Simulation summary

r²SCAN-D4//ωB97X-D3(BJ) predicts that gas-phase dissociative attachment (e + In(CF₃)₃ → CF₃⁻ + In(CF₃)₂) (remark: not checked against measurements) has a thermochemical threshold at 0 K of 0.67 eV.

r²SCAN with semicore states gives an O atom (bonded to 1 In, 1 Ga and 1 Zn at 1.87 to 2.15 Å) in non-crystalline InGaZnO₄ formed by cooling at 3 kelvin per picosecond (undefected host, quenched structure no. 3) (remark: such values missed their lab check; a learned potential made the glass) a C_Q (e²qQ/h) of ¹⁷O of 5.33 MHz.

ωB97X-D3(BJ) gives gaseous Ta(GeH3)Cl4 (name: tetrachloro(germyl)tantalum) a q_Hirshfeld(Ta) of 0.51 e, a Hirshfeld charge on the germyl ligand of -0.05 e, a least positive chlorine partial atomic charge (Hirshfeld) of -0.12 e and a highest q_Hirshfeld among the Cl atoms of -0.11 e.

r²SCAN+rVV10 gives wurtzite AlN alloyed with Mg and Ge at 12.5% and 12.5% of the cation sites, respectively (zero external stress, random alloy modelled by one Al₃₆Mg₆Ge₆N₄₈ SQS) (remark: this method missed its lab check) a thickness coupling coefficient kt² of 6.4 %.

RPBE//rev-vdW-DF2 gives B2 NiAl [Pm-3m] a formation enthalpy of -0.6 eV atom⁻¹. Experiment gives NiAl (Pm-3m) a formation enthalpy of -120 kJ/mol (B2).

PBE0-D3(BJ) predicts that the gas-phase reaction Ta(NtBu)(NEt2)3 + H2O → Ta(NtBu)(NEt2)2(OH) + HNEt2 has a magnitude of the imaginary frequency at the transition state of 807 cm^-1, a d(O-H) of the breaking bond in the transition state of 1.142 angstrom, a d(Ta-N) of the breaking bond in the transition state of 2.174 angstrom, a N···H separation in the TS structure for the nascent bond of 1.366 angstrom and a Ta···O separation in the TS structure for the nascent bond of 2.297 angstrom.

scalar-relativistic LDA gives an isolated Sr⁰–Hf⁰ atom pair (unrestricted formalism, lowest electronic state obtained) (remark: unlike r2SCAN's) a net number of unpaired electrons at 1.2 Å of 0.00, a net number of unpaired electrons at 2 Å of 0.00 and a net number of unpaired electrons at 2.2 Å of 0.00.

ωB97X-D3(BJ) predicts that gaseous Ru(C2Me2)(CO)3⁻ (doublet, anion of: (2-butyne)tricarbonylruthenium) has a q_Hirshfeld(Ru) of 0.19 e, a Hirshfeld charge on the 2-butyne ligand of -0.43 e, a Hirshfeld q_min(CO ligand) of -0.26 e, a Hirshfeld charge of the most positive CO ligand of -0.25 e, a net Hirshfeld spin population at the Ru site of 0.53 and a Hirshfeld spin population on the 2-butyne ligand of 0.14.

PBE0-D3(BJ)/SMD//B3LYP-D4 with no outer waters predicts that the displacement of H₂O from neutral [SnF₂(H₂O)] by F⁻ in water to give the [SnF₃]⁻ anion (remark: the same calculation in ωB97M-V/SMD missed its lab check; the method's mean absolute error on like measurements is 8.8 log units) has a log₁₀ K_bind (25 °C) of 16.6.

r²SCAN+rVV10 gives Be:ZrO₂ in the antipolar Pbca phase, 9.38 cation% Be, with compensating V_O on 4.69% of O sites (zero external stress, random alloy modelled by one Zr₂₉Be₃O₆₁ SQS) (remark: not checked against measurements; a more distorted form of the stress-free polar phase is lower) a relative energy (polar Pca2_1 phase = 0) of -27.5 meV per formula unit.

HSE06 + Boltzmann transport with a constant mean free path gives B2 CdY [Pm-3m, cubic] (at the r2SCAN equilibrium geometry) (remark: not checked against measurements) a transverse Lorentz-force magnetoresistance Δρ/ρ (mean over three axes, B × MFP = 100 T nm) of 1.3 %, a transverse Lorentz-force magnetoresistance Δρ/ρ (mean over three axes, B × MFP = 1000 T nm) of 23 %, a longitudinal orbital MR ratio [ρ(B) − ρ(0)]/ρ(0) at Bℓ = 100 T nm, three-axis mean of 0.24 % and a longitudinal orbital MR ratio [ρ(B) − ρ(0)]/ρ(0) at Bℓ = 1000 T nm, three-axis mean of 4.8 %.

transition-state theory on HSE06-D3(BJ)//r²SCAN+rVV10 predicts that the reaction [C2H3O2]H* + Ru(EtCp)2 → [C2H3O2]Ru(EtCp)* + EtCpH (Ru(EtCp)2 = bis(ethylcyclopentadienyl)ruthenium) at a full inhibitor layer of acetic acid (bound by AcOH + OH* → C2H3O2* + H2O; 3.9 per nm²) on a-Ta₂O₅ with a surface OH coverage of 4.7 per nm² (at a gas pressure of 10 Pa, in a 1.27 nm² simulation cell) (remark: not checked against measurements; one patch of a glass that a learned potential made; the reference layer relaxed to a lower form; the slab has a lower form; with estimated vibrations) has an Arrhenius activation energy of the reaction from the adsorbed state at 250 °C of 1.79 eV, a log10 k_fwd (k_fwd in s⁻¹, adsorbed reactant) at 250 °C of -3.5, a log k_b (base 10, backward reaction, s⁻¹) at 250 °C of 8.0, an Arrhenius activation energy for desorption of the gaseous product at 250 °C of 0.67 eV, a log10 of the desorption rate constant of the gaseous product in s⁻¹ at 250 °C of 8.5 and a base-10 logarithm of the reactive sticking coefficient, 250 °C of -14.2.

r²SCAN predicts that Hf₀.₅Zr₀.₅O₂:Sr (Pca2₁, 3.12% cation-site substitution, 1.56% of O sites vacant for charge balance) ((111)-oriented film at -2% biaxial strain, single Zr₁₆Hf₁₅SrO₆₃ special quasirandom structure) (remark: not checked against measurements) has a lattice parameter a of 5.230 angstrom, a unit-cell edge b of 5.024 angstrom and a lattice constant c of 5.070 angstrom.

B3LYP-D4/C-PCM gives the aqueous cleavage of the Si-N bond of Si(NH2)F2-N(SiH3)2 (a cluster model of silicon nitride) by water (3 further explicit waters, in pure water, associative path) (remark: this method missed its lab check; probably overstates the barrier, as another protonated group would leave first; ωB97M-V's Si-N barriers are far below those from measured etch rates) a rise in G at 25 °C evaluated between the same two points as the ωB97M-V barrier of 58.3 kJ/mol.

r²SCAN + T-matrix and Boltzmann transport gives a Fe-on-Si substitution in 3C-silicon carbide (defect density 1e20 cm-3, -1 charge state, 5 unpaired spins, electron-phonon scattering not included) (remark: this method missed its lab check on dopants that give free carriers; the defect's scattering is probably a little low; leaves out scattering by the defect's spin or reorientation) a mean phonon-defect scattering rate τ⁻¹ at 2 THz from the force-constant perturbation V_K alone of 0.057 ns⁻¹, a mean phonon-defect scattering rate τ⁻¹ at 3 THz from the force-constant perturbation V_K alone of 0.29 ns⁻¹, a mean phonon-defect scattering rate τ⁻¹ at 4 THz from the force-constant perturbation V_K alone of 1.0 ns⁻¹, a mean phonon-defect scattering rate τ⁻¹ at 6 THz from the force-constant perturbation V_K alone of 8.0 ns⁻¹, a mean phonon-defect scattering rate τ⁻¹ at 8 THz from the force-constant perturbation V_K alone of 61 ns⁻¹ and a mean phonon-defect scattering rate τ⁻¹ at 12 THz from the force-constant perturbation V_K alone of 54 ns⁻¹.

PBE0-D3(BJ)//ωB97X-D3(BJ) gives the gas-phase dissociative ionization e⁻ + GeMeI3 → GeMeI2⁺ + I + 2 e⁻ (remark: not checked against measurements) a thermochemical threshold at 0 K of 9.82 eV.

transition-state theory on RPBE//r²SCAN+rVV10 gives the etch step (*O)3Si(OH) + HF(g) → (*O)2SiF(OH) + *OH (HF breaking the Si-O back bond) on hydroxylated α-cristobalite SiO₂(101) with 4.9 single silanols per nm² (A = 1.63 nm² per surface cell) (remark: r2SCAN+rVV10 missed its lab check on barriers; a higher saddle may lie on the way) a base-10 logarithm of the forward rate per unoccupied site in s⁻¹, from the gas at 1 Torr, 25 °C of -14.0, a base-10 logarithm of the forward rate per unoccupied site in s⁻¹, from the gas at 1 Torr, 250 °C of -7.1, a base-10 logarithm of the forward rate per unoccupied site in s⁻¹, from the gas at 1 Torr, 600 °C of -3.4, a log10 of the rate constant (s⁻¹) from the adsorbed state at 25 °C of -9.7, a log10 of the rate constant (s⁻¹) from the adsorbed state at 250 °C of -0.2 and a log10 of the rate constant (s⁻¹) from the adsorbed state at 600 °C of 4.9.

transition-state theory on optB88-vdW//r²SCAN+rVV10 predicts that the reaction MoO2(acac)2 → MoO(acac)2* + O* (MoO2(acac)2 = bis(acetylacetonato)dioxomolybdenum) at a full inhibitor layer of acetic acid (bound by AcOH → C2H3O* + O* + ½ H2; 3.9 per nm²) on clean Mo(110) surface (at a gas pressure of 10 Pa, in a 1.54 nm² simulation cell) (remark: not checked against measurements; other bonds change too; with estimated vibrations) has a log k_b (base 10, backward reaction, s⁻¹) at 250 °C of 5.2.

r²SCAN+rVV10 predicts that ZrO₂:Sr (Pca2₁, 3.12% cation-site substitution, 1.56% of O sites vacant for charge balance) ((001)-oriented film at +3% biaxial strain, single Zr₃₁SrO₆₃ special quasirandom structure) has an effective number of nearest neighbors of Sr of 6.4, a mean interatomic distance from Sr to its bonded neighbors of 2.477 angstrom, an effective number of nearest neighbors of Zr of 6.3, a mean interatomic distance from Zr to its bonded neighbors of 2.151 angstrom, an effective number of nearest neighbors of O of 3.2 and a mean interatomic distance from O to its bonded neighbors of 2.155 angstrom.

GGA-PBEsol gives Pt₅Ti₃ [Ibam, orthorhombic] (structure optimized with r2SCAN, axes chosen so that b > c > a) a product of bulk resistivity and electron mean free path for current along a, with constant mean free path of 16.9 ×10⁻¹⁶ Ω m², a product of bulk resistivity and electron mean free path for current along b, with constant mean free path of 29.3 ×10⁻¹⁶ Ω m², a ρ₀λ product along c (constant mean free path approximation) of 20.1 ×10⁻¹⁶ Ω m² and a ρλ product (constant mean free path, from the direction-averaged conductivity) of 21.0 ×10⁻¹⁶ Ω m².

r²SCAN molecular dynamics gives a recoiling O atom in Al2O3 (corundum structure, bonded to 4 Al, 190-atom cell at 0 K, kicked about 3° off the line of one of its bonds, away from that neighbour, 45° from pointing at a bonded neighbour, 60° from the c axis, on a line that passes 1.0 Å from the O atom 4.5 Å ahead, one trajectory after a recoil of 35.7 eV) a kinetic energy of the primary knock-on atom at 2.71 fs of 32.56 eV, a kinetic energy of the primary knock-on atom at 3.81 fs of 29.71 eV, a kinetic energy of the primary knock-on atom at 5.52 fs of 24.35 eV, a kinetic energy of the primary knock-on atom at 8.69 fs of 16.76 eV, a kinetic energy of the primary knock-on atom at 12.51 fs of 14.56 eV and a kinetic energy of the primary knock-on atom at 18.45 fs of 12.50 eV.

ωB97M-V//ωB97X-D3(BJ) gives OAc⁻ formation via the gas-phase ion-pair process Zn(OAc) + e → OAc⁻ + Zn⁺ + e (remark: not checked against measurements) a thermochemical threshold at 0 K of 8.29 eV.

B3LYP-D4/C-PCM with no outer waters predicts that aqueous [MnF(OH)(H2O)4] (octahedral, sextet) has a highest harmonic frequency of 3838 cm^-1.

HSE06+rVV10 on r²SCAN+rVV10 geometries gives one Sb atom on free-standing monolayer 1T-ZrS2 with one S vacancy in the upper face (remark: not checked against measurements; may not be converged) a crossing barrier from the upper face to the lower face, with the landed adatom as initial state of 3.73 eV and a through-layer migration barrier for an atom landing on the lower face, relative to its landing site of 1.36 eV.

harmonic transition-state theory on r²SCAN+rVV10//rev-vdW-DF2 predicts that the elementary step SiHF₃* + * → SiF₃* + H* on NiSi₂(111) with Si termination (remark: the same calculation in rev-vdW-DF2 missed its lab check on barriers) has a log10 of the rate constant of the forward reaction in s⁻¹ at 200 °C of 5.2, a log10 of the rate constant of the forward reaction in s⁻¹ at 300 °C of 6.4, a log10 of the rate constant of the forward reaction in s⁻¹ at 400 °C of 7.2, a log₁₀(k_−1/s⁻¹), reverse step, per site with θ = 1 for each reacting adsorbate, T = 300 °C of 0.2 and a log10 of the reactive uptake coefficient per gas-surface collision at T = 300 °C of -7.1.

r²SCAN+rVV10 predicts that H atom adsorbed on an otherwise clean β-Si₃N₄(10-10) slab (areal density of adsorbates: 0.76 nm⁻²) has a surface distortion energy of 0.98 eV, an interaction energy between the deformed adsorbate and the deformed surface of -4.85 eV, a nonlocal dispersion component of E_ads of 0.01 eV, a change in vibrational zero-point energy (ZPE) due to adsorption of 0.24 eV and a maximum harmonic frequency of the adsorbate of 2229 cm^-1.

HSE gives N on Si's site near the interface of Al2O3 on Si(001) (3.5 Å into the Si from interface 1, the upper (001) face of Si against Al2O3) (remark: one site in one model; includes a wider rearrangement of the stack; this method missed its lab check) a thermodynamic charge-state transition energy (+1/0) from the top of the silicon valence band of 0.50 eV.

HSE predicts that interstitial Pd in anatase TiO2 [I41/amd] (remark: a further charge may be stable; a lower state may be missing; this method missed its lab check) has a highest thermodynamically stable charge state of 4 e and a lower limit of the stable charge states of 0.00 e.

optB88-vdW//rev-vdW-DF2 gives the surface dissociation step SiF₂* + * → SiF* + F* on Co/Si-terminated CoSi(100) (remark: not checked against measurements) a reaction energy with each species adsorbed separately of 0.65 eV.

r²SCAN+rVV10 predicts that free-standing monolayer 1T-ZrS2 with one S vacancy in the upper face (in a periodic sheet of 47 atoms) has a highest filled level relative to the vacuum (upper face) of -5.30 eV and a lowest empty level relative to the vacuum (upper face) of -5.15 eV.

binary-encounter-Bethe (BEB) theory on Hartree-Fock orbitals with an ωB97M-V threshold gives gaseous Ru(CO)(PH3) (name: carbonyl(phosphine)ruthenium) (remark: not checked against measurements; Hartree-Fock's electronic state may differ from DFT's; a ground state's spin is unsure) a total electron-impact ionization cross section at 8 eV of 0.139 Å², a total electron-impact ionization cross section at 10 eV of 0.844 Å², a total electron-impact ionization cross section at 12 eV of 1.83 Å², a total electron-impact ionization cross section at 15 eV of 3.42 Å², a total electron-impact ionization cross section at 20 eV of 6.32 Å² and a total electron-impact ionization cross section at 30 eV of 10.3 Å².

GGA-PBEsol predicts that wurtzite Al₀.₆₇Sc₀.₃₃N alloyed with Mg and Ti at 4.17% and 4.17% of the cation sites, respectively (cell and ions relaxed to zero stress, one Al₂₈Sc₁₆Ti₂Mg₂N₄₈ SQS cell, single ferroelectric domain) (remark: not checked against measurements) has an e33 of 2.94 C/m², an e31 of -0.75 C/m², an e15 of -0.22 C/m² and a piezoelectric stress constant e31,f of a clamped thin film of -3.19 C/m².